Relaxed structures from a DFT study of interstitial Ag at the Frank partial of interstitial type in Si (Fd-3m)

They can include metastable forms and reference structures, such as a clean host or a free molecule. Learned potentials proposed many of the starting structures, and made any amorphous part.

The host after the guest has left (Si624), relaxed in r2SCAN:
624
Lattice="20.0514 -20.3168 -0.0005 20.2121 20.3168 -0.0013 0 0 15.3992" pbc="T T T"
Si 25.351 -12.424 0.013
Si 25.361 -10.087 0.04
Si 18.637 -9.772 0.023
Si 14.139 -9.126 0.018
Si 20.882 -9.043 0.033
Si 29.907 -6.664 0.041
Si 30.112 4.369 0.02
Si 18.803 9.021 0.033
Si 25.591 9.199 0.014
Si 21.051 9.773 0.02
Si 14.32 10.056 0.043
Si 14.318 12.404 0.005
Si 27.648 -9.578 0.072
Si 27.636 -7.212 0.067
Si 14.148 -6.742 0.051
Si 20.897 -6.699 0.065
Si 23.168 -6.048 0.069
Si 16.384 -5.883 0.067
Si 23.178 -3.688 0.09
Si 16.401 -3.506 0.114
Si 25.445 -3.078 0.095
Si 11.806 -2.801 0.124
Si 18.683 -2.734 0.116
Si 21.09 2.744 0.123
Si 28.11 3.1 0.126
Si 23.379 3.516 0.121
Si 16.477 3.602 0.131
Si 23.365 5.905 0.07
Si 16.511 5.978 0.089
Si 9.784 6.545 0.118
Si 18.791 6.668 0.073
Si 25.591 6.803 0.058
Si 12.049 7.128 0.101
Si 12.04 9.508 0.073
Si 18.76 -0.363 0.185
Si 21.052 0.371 0.187
Si 14.186 2.892 0.158
Si 9.765 4.151 0.17
Si 25.622 -0.706 0.289
Si 14.194 0.474 0.275
Si 11.926 -0.291 0.429
Si 28.001 -0.924 0.629
Si 29.276 1.066 0.623
Si 8.283 -1.329 1.476
Si 5.993 -1.13 1.605
Si 33.408 1.188 1.648
Si 28.785 -3.124 1.749
Si 5.939 1.13 1.661
Si 22.047 18.354 1.744
Si 19.702 -19.146 1.768
Si 8.498 -3.62 1.85
Si 35.647 -1.893 1.785
Si 33.489 -1.066 1.761
Si 3.825 1.952 1.75
Si 37.763 1.981 1.756
Si 22.107 16.014 1.843
Si 19.895 19.161 1.768
Si 24.115 -16.068 1.878
Si 17.55 -15.993 1.863
Si 19.746 -15.209 1.872
Si 26.443 -13.267 1.939
Si 13.105 -13.127 1.912
Si 19.747 -12.879 1.909
Si 15.287 -12.19 1.917
Si 21.982 -12.163 1.922
Si 15.287 -9.839 1.944
Si 10.818 -9.534 1.914
Si 10.858 -7.161 1.902
Si 6.375 -4.747 1.851
Si 33.275 -4.707 1.867
Si 35.566 -4.214 1.858
Si 6.362 4.728 1.901
Si 33.359 4.877 1.911
Si 28.862 7.276 1.928
Si 22.206 9.032 1.947
Si 28.89 9.646 1.917
Si 24.429 9.905 1.934
Si 17.693 12.159 1.911
Si 24.427 12.262 1.894
Si 19.927 12.889 1.898
Si 26.608 13.247 1.878
Si 13.222 13.274 1.922
Si 19.911 15.222 1.857
Si 28.74 -10.468 2.007
Si 22.001 -9.831 1.956
Si 24.276 -9.221 1.969
Si 17.515 -9.002 1.955
Si 30.979 -7.512 1.986
Si 24.291 -6.865 1.991
Si 17.531 -6.642 1.989
Si 26.575 -6.295 2.003
Si 12.986 -6.01 1.98
Si 19.794 -5.88 1.998
Si 26.588 -3.918 1.991
Si 12.977 -3.578 2.039
Si 19.836 -3.514 2.035
Si 22.13 -2.8 2.037
Si 15.243 -2.727 2.046
Si 31.124 1.576 1.955
Si 24.576 2.724 2.029
Si 19.925 3.525 2.04
Si 31.217 3.877 2.02
Si 19.941 5.891 2
Si 26.754 6.082 1.994
Si 13.119 6.199 2.031
Si 22.205 6.666 1.986
Si 15.399 6.824 2.009
Si 8.698 7.474 2.028
Si 15.411 9.189 1.97
Si 17.685 9.821 1.953
Si 10.952 10.426 2.001
Si 22.235 -0.419 2.104
Si 24.556 0.307 2.143
Si 17.609 0.423 2.114
Si 17.63 2.798 2.057
Si 10.803 3.149 2.131
Si 26.826 3.646 2.058
Si 13.085 3.793 2.073
Si 15.332 -0.335 2.171
Si 10.88 0.715 2.43
Si 8.819 -0.063 3.338
Si 34.56 1.959 3.543
Si 5.007 -1.915 3.551
Si 7.141 1.596 3.58
Si 20.728 -18.343 3.692
Si 32.299 -1.507 3.713
Si 2.847 -1.155 3.657
Si 36.761 -1.128 3.67
Si 30.57 0.218 3.739
Si 2.816 1.156 3.673
Si 36.726 1.187 3.656
Si 18.857 18.364 3.684
Si 20.825 -16.003 3.79
Si 23.045 -15.271 3.805
Si 16.48 -15.216 3.803
Si 23.079 -12.959 3.843
Si 16.44 -12.891 3.835
Si 18.652 -12.091 3.841
Si 11.964 -10.176 3.847
Si 7.568 -7.666 3.813
Si 9.708 -6.512 3.817
Si 5.166 -4.202 3.766
Si 9.725 -4.126 3.799
Si 29.849 -4.031 3.819
Si 32.181 -3.829 3.784
Si 7.449 3.876 3.822
Si 34.526 4.252 3.813
Si 32.143 7.789 3.843
Si 27.742 10.292 3.843
Si 21.045 12.115 3.825
Si 14.317 12.407 3.844
Si 23.255 12.931 3.815
Si 16.595 12.971 3.826
Si 16.603 15.289 3.779
Si 23.21 15.252 3.772
Si 18.823 16.019 3.772
Si 25.36 -12.407 3.864
Si 25.375 -10.066 3.893
Si 18.659 -9.749 3.875
Si 27.663 -9.547 3.931
Si 14.13 -9.132 3.873
Si 20.909 -9.007 3.885
Si 27.648 -7.169 3.933
Si 14.144 -6.745 3.903
Si 20.942 -6.653 3.916
Si 29.876 -6.489 3.874
Si 23.226 -5.972 3.922
Si 16.382 -5.884 3.918
Si 23.298 -3.588 3.947
Si 25.61 -2.907 3.94
Si 23.389 3.515 3.944
Si 29.981 4.352 3.924
Si 23.365 5.905 3.911
Si 16.513 5.978 3.936
Si 18.793 6.667 3.919
Si 29.987 6.701 3.886
Si 25.585 6.817 3.908
Si 18.805 9.02 3.879
Si 25.588 9.208 3.866
Si 12.038 9.513 3.921
Si 21.053 9.772 3.866
Si 14.319 10.059 3.888
Si 16.401 -3.506 3.963
Si 11.805 -2.8 3.974
Si 18.684 -2.733 3.963
Si 25.854 -0.481 4.016
Si 18.767 -0.363 4.024
Si 21.064 0.37 4.01
Si 21.097 2.745 3.96
Si 14.187 2.891 4.005
Si 27.991 2.943 4.035
Si 16.477 3.602 3.977
Si 9.765 4.152 4.021
Si 9.785 6.546 3.968
Si 12.049 7.131 3.951
Si 14.193 0.473 4.122
Si 11.925 -0.291 4.278
Si 28.232 0.456 4.337
Si 8.278 -1.327 5.328
Si 5.988 -1.129 5.454
Si 5.935 1.13 5.509
Si 33.704 1.181 5.514
Si 31.44 1.45 5.537
Si 19.701 -19.144 5.607
Si 35.773 -1.931 5.598
Si 33.662 -1.082 5.554
Si 3.821 1.953 5.598
Si 37.764 1.986 5.592
Si 22.041 18.356 5.587
Si 19.886 19.161 5.605
Si 24.117 -16.067 5.726
Si 17.566 -15.989 5.717
Si 19.76 -15.202 5.723
Si 6.372 -4.744 5.702
Si 33.283 -4.715 5.71
Si 35.583 -4.235 5.701
Si 8.496 -3.618 5.701
Si 6.363 4.731 5.749
Si 33.336 4.836 5.745
Si 24.425 12.263 5.746
Si 19.928 12.887 5.743
Si 26.605 13.25 5.732
Si 19.912 15.22 5.699
Si 22.106 16.015 5.688
Si 26.447 -13.263 5.787
Si 13.1 -13.16 5.757
Si 19.76 -12.87 5.759
Si 15.283 -12.202 5.764
Si 21.995 -12.147 5.771
Si 15.287 -9.847 5.792
Si 22.019 -9.811 5.805
Si 10.813 -9.529 5.771
Si 24.295 -9.189 5.819
Si 17.516 -9.002 5.802
Si 30.974 -7.461 5.797
Si 10.857 -7.157 5.756
Si 24.32 -6.824 5.846
Si 17.536 -6.641 5.836
Si 12.984 -6.009 5.831
Si 19.801 -5.872 5.843
Si 31.214 3.748 5.788
Si 19.941 5.89 5.846
Si 22.204 6.663 5.832
Si 28.829 7.306 5.807
Si 22.205 9.03 5.795
Si 15.413 9.189 5.814
Si 28.879 9.668 5.784
Si 17.687 9.821 5.798
Si 24.426 9.906 5.787
Si 10.948 10.458 5.828
Si 17.693 12.159 5.753
Si 13.229 13.272 5.763
Si 28.745 -10.461 5.856
Si 26.6 -6.21 5.858
Si 26.648 -3.798 5.884
Si 12.976 -3.577 5.889
Si 19.849 -3.508 5.876
Si 28.907 -3.101 5.889
Si 22.148 -2.784 5.874
Si 15.242 -2.727 5.894
Si 22.261 -0.408 5.911
Si 24.589 0.341 5.924
Si 24.536 2.749 5.888
Si 17.632 2.798 5.902
Si 19.927 3.524 5.881
Si 26.762 3.668 5.923
Si 13.087 3.789 5.92
Si 26.733 6.101 5.852
Si 13.122 6.193 5.875
Si 15.401 6.823 5.856
Si 8.702 7.479 5.878
Si 15.333 -0.335 6.016
Si 17.608 0.423 5.952
Si 10.804 3.147 5.98
Si 10.878 0.714 6.281
Si 28.849 -0.666 6.383
Si 8.814 -0.062 7.19
Si 30.877 0.109 7.319
Si 4.999 -1.912 7.401
Si 7.133 1.595 7.432
Si 20.723 -18.344 7.54
Si 32.534 -1.563 7.512
Si 2.837 -1.156 7.506
Si 36.791 -1.138 7.527
Si 2.811 1.156 7.52
Si 36.807 1.177 7.534
Si 34.669 1.966 7.458
Si 18.881 18.358 7.54
Si 20.831 -16.004 7.641
Si 16.48 -15.211 7.648
Si 5.163 -4.198 7.616
Si 16.617 15.277 7.628
Si 23.207 15.255 7.62
Si 18.834 16.014 7.62
Si 23.048 -15.271 7.655
Si 23.081 -12.957 7.692
Si 16.443 -12.89 7.682
Si 25.361 -12.405 7.711
Si 18.654 -12.091 7.688
Si 11.961 -10.197 7.691
Si 25.377 -10.063 7.74
Si 18.658 -9.751 7.722
Si 14.126 -9.142 7.719
Si 20.907 -9.01 7.732
Si 7.562 -7.657 7.671
Si 14.143 -6.752 7.75
Si 9.705 -6.509 7.67
Si 9.722 -4.124 7.65
Si 32.242 -3.859 7.65
Si 7.448 3.875 7.671
Si 29.973 4.231 7.714
Si 34.527 4.257 7.653
Si 29.991 6.617 7.701
Si 32.132 7.759 7.681
Si 18.805 9.019 7.728
Si 25.581 9.209 7.724
Si 12.041 9.51 7.746
Si 21.053 9.768 7.717
Si 14.322 10.054 7.733
Si 27.73 10.303 7.704
Si 21.043 12.113 7.674
Si 14.324 12.4 7.689
Si 23.252 12.934 7.664
Si 16.602 12.961 7.674
Si 27.663 -9.54 7.774
Si 27.659 -7.158 7.774
Si 20.932 -6.659 7.764
Si 29.917 -6.562 7.756
Si 23.211 -5.977 7.773
Si 16.381 -5.887 7.764
Si 29.933 -4.16 7.767
Si 23.262 -3.6 7.805
Si 16.401 -3.508 7.808
Si 25.546 -2.894 7.819
Si 11.805 -2.799 7.824
Si 18.686 -2.734 7.804
Si 21.062 0.373 7.835
Si 21.079 2.747 7.814
Si 23.358 3.521 7.809
Si 16.483 3.6 7.827
Si 23.352 5.909 7.767
Si 16.515 5.976 7.784
Si 9.786 6.542 7.815
Si 18.795 6.665 7.769
Si 25.572 6.815 7.771
Si 12.05 7.128 7.787
Si 18.768 -0.363 7.857
Si 14.191 2.89 7.855
Si 27.918 2.861 7.857
Si 9.765 4.149 7.869
Si 25.555 -0.468 7.958
Si 14.199 0.473 7.971
Si 11.928 -0.291 8.127
Si 27.785 0.332 8.189
Si 8.27 -1.326 9.178
Si 31.392 1.397 9.233
Si 5.979 -1.129 9.306
Si 33.722 -1.097 9.442
Si 5.924 1.13 9.363
Si 33.675 1.167 9.352
Si 22.044 18.354 9.446
Si 19.73 -19.148 9.474
Si 35.823 -1.942 9.471
Si 3.807 1.949 9.453
Si 37.802 1.984 9.471
Si 22.108 16.014 9.541
Si 19.891 19.158 9.47
Si 24.112 -16.072 9.577
Si 17.567 -15.99 9.563
Si 19.759 -15.204 9.571
Si 26.442 -13.27 9.634
Si 13.092 -13.178 9.597
Si 19.758 -12.874 9.607
Si 15.274 -12.213 9.608
Si 21.992 -12.153 9.619
Si 15.28 -9.857 9.638
Si 10.812 -9.542 9.613
Si 17.508 -9.011 9.649
Si 31.008 -7.551 9.645
Si 10.857 -7.166 9.601
Si 6.367 -4.737 9.555
Si 33.323 -4.738 9.569
Si 35.613 -4.246 9.558
Si 8.493 -3.615 9.551
Si 31.204 3.693 9.598
Si 6.36 4.725 9.598
Si 33.321 4.815 9.582
Si 28.842 7.256 9.63
Si 28.887 9.633 9.618
Si 17.688 9.817 9.649
Si 24.419 9.913 9.639
Si 17.695 12.155 9.606
Si 24.419 12.269 9.598
Si 19.929 12.885 9.595
Si 13.248 13.25 9.617
Si 26.598 13.258 9.585
Si 19.914 15.218 9.552
Si 28.744 -10.473 9.697
Si 22.012 -9.819 9.653
Si 24.287 -9.201 9.666
Si 24.308 -6.839 9.691
Si 17.524 -6.651 9.684
Si 26.589 -6.233 9.701
Si 12.984 -6.013 9.678
Si 19.785 -5.885 9.691
Si 26.626 -3.826 9.723
Si 12.977 -3.58 9.736
Si 19.822 -3.521 9.728
Si 28.901 -3.175 9.731
Si 22.107 -2.799 9.732
Si 15.243 -2.728 9.741
Si 19.927 3.522 9.744
Si 19.939 5.889 9.702
Si 26.734 6.065 9.698
Si 13.121 6.197 9.721
Si 22.202 6.66 9.694
Si 15.402 6.82 9.705
Si 8.697 7.47 9.723
Si 22.201 9.029 9.651
Si 15.414 9.185 9.663
Si 10.963 10.399 9.674
Si 22.135 -0.42 9.797
Si 24.385 0.339 9.837
Si 17.624 0.422 9.804
Si 24.497 2.74 9.754
Si 17.633 2.798 9.758
Si 10.804 3.146 9.828
Si 26.751 3.616 9.772
Si 13.088 3.791 9.768
Si 15.342 -0.335 9.865
Si 28.814 -0.729 10.134
Si 10.881 0.713 10.128
Si 8.817 -0.062 11.036
Si 30.838 0.108 11.042
Si 4.994 -1.91 11.258
Si 32.483 -1.577 11.338
Si 7.136 1.596 11.277
Si 34.638 1.956 11.301
Si 20.716 -18.35 11.417
Si 2.831 -1.156 11.368
Si 36.796 -1.14 11.407
Si 2.807 1.155 11.387
Si 36.784 1.174 11.381
Si 18.885 18.357 11.411
Si 20.82 -16.009 11.494
Si 23.039 -15.279 11.505
Si 16.476 -15.218 11.492
Si 23.071 -12.968 11.542
Si 16.437 -12.897 11.526
Si 18.648 -12.1 11.535
Si 11.961 -10.203 11.536
Si 7.567 -7.666 11.51
Si 9.707 -6.511 11.514
Si 29.944 -4.313 11.534
Si 5.16 -4.196 11.47
Si 9.725 -4.125 11.496
Si 32.235 -3.885 11.483
Si 7.447 3.875 11.52
Si 29.981 4.194 11.544
Si 34.524 4.25 11.492
Si 29.999 6.591 11.535
Si 32.132 7.752 11.521
Si 27.739 10.29 11.537
Si 21.04 12.116 11.529
Si 14.332 12.389 11.545
Si 23.25 12.935 11.519
Si 16.607 12.957 11.531
Si 16.627 15.272 11.489
Si 23.205 15.256 11.476
Si 18.841 16.013 11.477
Si 25.352 -12.422 11.56
Si 25.364 -10.085 11.586
Si 18.649 -9.761 11.57
Si 27.652 -9.572 11.617
Si 14.123 -9.146 11.565
Si 20.895 -9.024 11.581
Si 27.644 -7.202 11.612
Si 14.14 -6.756 11.598
Si 20.915 -6.675 11.611
Si 29.922 -6.672 11.57
Si 23.191 -6.005 11.619
Si 16.375 -5.891 11.614
Si 23.23 -3.63 11.649
Si 23.359 5.903 11.629
Si 16.512 5.978 11.637
Si 18.792 6.667 11.623
Si 25.579 6.815 11.611
Si 12.052 7.119 11.643
Si 18.802 9.021 11.583
Si 25.584 9.207 11.564
Si 12.046 9.494 11.607
Si 21.05 9.772 11.57
Si 14.326 10.045 11.586
Si 16.392 -3.511 11.659
Si 25.513 -2.953 11.659
Si 11.808 -2.8 11.672
Si 18.67 -2.737 11.659
Si 18.75 -0.366 11.737
Si 21.037 0.369 11.742
Si 21.084 2.743 11.681
Si 27.927 2.798 11.697
Si 14.188 2.893 11.705
Si 23.373 3.511 11.692
Si 16.479 3.601 11.679
Si 9.764 4.148 11.718
Si 9.785 6.54 11.664
Si 25.481 -0.53 11.772
Si 14.201 0.474 11.819
Si 11.931 -0.291 11.975
Si 27.703 0.206 11.961
Si 8.28 -1.328 13.024
Si 31.353 1.4 12.985
Si 5.99 -1.128 13.154
Si 5.939 1.131 13.213
Si 33.628 1.157 13.185
Si 19.683 -19.147 13.34
Si 35.763 -1.936 13.327
Si 33.644 -1.105 13.296
Si 3.825 1.95 13.303
Si 37.738 1.977 13.343
Si 22.034 18.358 13.31
Si 19.876 19.159 13.342
Si 24.113 -16.07 13.427
Si 17.544 -15.997 13.418
Si 19.741 -15.216 13.423
Si 13.095 -13.174 13.439
Si 10.858 -7.164 13.447
Si 6.373 -4.745 13.401
Si 33.312 -4.744 13.413
Si 35.601 -4.245 13.407
Si 8.497 -3.618 13.399
Si 28.861 -3.457 13.441
Si 31.217 3.695 13.445
Si 6.36 4.725 13.449
Si 33.327 4.817 13.418
Si 24.425 12.263 13.446
Si 26.605 13.249 13.429
Si 19.912 15.221 13.412
Si 22.105 16.017 13.397
Si 26.441 -13.271 13.486
Si 19.74 -12.888 13.459
Si 15.276 -12.213 13.454
Si 21.974 -12.174 13.47
Si 28.741 -10.478 13.549
Si 15.279 -9.857 13.486
Si 21.989 -9.846 13.503
Si 10.816 -9.537 13.457
Si 24.262 -9.243 13.514
Si 17.506 -9.014 13.499
Si 31.001 -7.556 13.508
Si 24.267 -6.895 13.536
Si 17.522 -6.652 13.534
Si 26.543 -6.321 13.54
Si 12.985 -6.012 13.527
Si 19.782 -5.89 13.542
Si 26.564 -3.949 13.549
Si 26.748 6.078 13.531
Si 22.202 6.667 13.544
Si 28.862 7.261 13.467
Si 22.203 9.033 13.5
Si 15.412 9.188 13.521
Si 28.891 9.636 13.457
Si 17.685 9.821 13.505
Si 24.426 9.905 13.487
Si 10.96 10.395 13.533
Si 17.692 12.159 13.466
Si 19.926 12.888 13.451
Si 13.241 13.245 13.464
Si 12.977 -3.579 13.588
Si 19.813 -3.523 13.576
Si 22.098 -2.809 13.579
Si 15.242 -2.728 13.595
Si 24.558 2.709 13.627
Si 17.628 2.798 13.61
Si 19.922 3.525 13.597
Si 26.805 3.641 13.597
Si 13.086 3.791 13.622
Si 19.939 5.891 13.553
Si 13.12 6.197 13.579
Si 15.4 6.822 13.559
Si 8.697 7.466 13.573
Si 28.701 -1.139 13.738
Si 22.197 -0.429 13.679
Si 15.331 -0.335 13.722
Si 24.504 0.282 13.745
Si 17.606 0.423 13.668
Si 10.804 3.148 13.679
Si 10.883 0.714 13.977
Si 30.602 -0.118 14.519
Si 8.821 -0.064 14.886
Si 5.009 -1.914 15.103
Si 7.144 1.596 15.13
Si 32.366 -1.572 15.186
Si 2.85 -1.155 15.213
Si 2.817 1.155 15.227
Si 34.508 1.951 15.176
Si 20.728 -18.347 15.252
Si 20.821 -16.008 15.342
Si 16.451 -15.226 15.348
Si 5.166 -4.201 15.317
Si 9.725 -4.128 15.347
Si 32.198 -3.889 15.312
Si 36.729 -1.135 15.27
Si 36.685 1.179 15.254
Si 16.608 15.288 15.348
Si 23.209 15.254 15.324
Si 18.825 16.02 15.331
Si 18.835 18.366 15.271
Si 23.04 -15.278 15.356
Si 23.069 -12.968 15.393
Si 16.421 -12.903 15.381
Si 18.634 -12.11 15.388
Si 11.978 -10.163 15.386
Si 7.57 -7.671 15.359
Si 9.709 -6.515 15.364
Si 29.902 -4.305 15.388
Si 7.449 3.877 15.371
Si 34.488 4.25 15.354
Si 30.057 6.706 15.39
Si 32.179 7.808 15.374
Si 27.744 10.284 15.385
Si 21.044 12.116 15.378
Si 23.254 12.933 15.366
Si 16.595 12.97 15.387
